Simulation summary

When Ba2Mg2Bi3 (C2/m) is calculated with r2SCAN+rVV10, the ratio of bulk to shear moduli (K/G) is 1.56, the longitudinal sound velocity is 3.16 km/s, the shear wave velocity is 1.86 km/s, the mean sound speed is 2.06 km/s, the Debye temperature is 186 K and the amorphous limit of the lattice thermal conductivity is 0.35 W/m-K.